Formula, System, Method, Remark, Harmonic wavenumber (intensity-weighted mean) [cm-1]
α-cristobalite SiO2(101) with 4.9 single silanols per nm², "band of the antisymmetric C-H stretch of CH3 bonded to O (4 modes per cell) at the reacting site after the step O-Hf(OMe)3* + H2O → O-Hf(OH)(OMe)2* + MeOH (earlier: Hf(OMe)4 monomer binds at O-H and loses OMe as MeOH), 1.6 nm² cell", PBEsol, such values missed their lab check in r2SCAN+rVV10; the product may have lower forms, 2987